Task: estimate the PBE result for high tridymite (silicon(IV) oxide) (strained +1.5% in shear between [0001] and [1-100]).
Answer: average nearest-neighbor distance 1.615 angstrom, shortest Si nearest-neighbour distance 1.614 angstrom and distance from Si to its farthest first-shell neighbor 1.619 angstrom

Task: estimate the PBE result for the Cu-W-Mo-Al compound CuWMoAl (#216) (fixed TiWMoAl cell).
Answer: density of states within about 0.2 eV of the Fermi energy 0.572 states/eV per atom, average electron speed at the Fermi level 4.967 10⁵ m/s, direction-averaged Drude plasma frequency 5.065 eV and directionally averaged resistivity–mean free path product 10.28 10⁻¹⁶ Ω m²

Task: estimate the PBE+U result for iron nickel zinc oxide (FeNi3Zn3O8) (#166).
Answer: enthalpy of formation -1.40 eV per atom

Task: estimate the PBEsol result for iron gallium oxide (Fe3GaO6) (#146) ((0001)-plane biaxial strain: +0.5%).
Answer: net magnetization 0.50 μB/atom

Task: estimate the PBE result for thulium manganese tin silicide (Tm3Mn9Sn3Si2) (#189) (remark: 4f levels left out).
Answer: calculated Eg sampled on the k-grid (possibly larger than the full-zone gap, set to 0 when less than 0.1 eV) 0.00 eV

Q: What does LDA give for Zn5S3SeTe (#44)?
A: The enthalpy of formation is -0.75 eV per atom.

Q: What does SevenNet-0 (machine-learned potential) give for L10 PtNi (under an applied pressure of 8 GPa)?
A: The softest optical mode frequency at q = 0 (negative if unstable) is 147.8 1/cm.

Task: estimate the PBE result for Hf6AlSiC4 (#187) (fixed W6AlSiC4 cell).
Answer: density of states within about 0.4 eV of the Fermi energy 0.256 states/eV per atom

Task: estimate the PBEsol result for indium aluminum nitride (InAlN2) (#160) (under an applied pressure of 8 GPa).
Answer: volume 12.3 Å3/atom

Task: estimate the r2SCAN+rVV10 result for Sn2Ge2SSe3 (#6).
Answer: volume 24.8 Å3/atom

Q: What does r2SCAN give for In5P3As2 (#44)?
A: The direction-averaged hole mass mh (harmonic mean) is 0.110 mₑ.

Task: estimate the PET-OMAD-S (machine-learned potential) result for gallium aluminum phosphide (GaAl5P6) (#8).
Answer: enthalpy of formation -0.54 eV per atom

Q: What does PBE give for ruthenium bismuth oxide (RuBiO3) (#221)?
A: The calculated energy gap is 0.00 eV.

Q: What does r2SCAN give for rhenium molybdenum oxide (ReMoO6) (#129) ((001)-plane biaxial strain: -4.5%)?
A: The volume is 14.3 Å3/atom.

Task: estimate the MACE-MPA-0 (machine-learned potential) result for La2AsO2 (I4/mmm).
Answer: volume 20.6 Å3/atom

Q: What does HSE06 give for barium strontium titanium oxide (Ba2SrTi3O9) (#123) (-0.5% uniaxial strain parallel to [001])?
A: The calculated energy gap is 3.15 eV.